When Al2CuTa (space group P4/mmm) is calculated with DFT (PBEsol), the elastic stiffness coefficient c13 is 98.66 GPa, the elastic stiffness coefficient c33 is 258.5 GPa, the elastic stiffness coefficient c44 is 101.6 GPa, the Poisson's ratio from the Hill-averaged bulk and shear moduli is 0.247, the polycrystalline longitudinal sound velocity is 5.717 km s⁻¹ and the polycrystalline transverse sound velocity is 3.313 km s⁻¹.

We ran r2SCAN meta-GGA on AgPt2Zr (space group I4/mmm) and found that its crystallographic density D_x is 14.56 g/cm^3, its mean nearest-neighbour distance is 2.859 Å, its lattice parameter a is 4.114 Å, its lattice constant c is 7.940 Å and its mean bond length between the Zr site and its 12 nearest neighbours is 2.875 Å.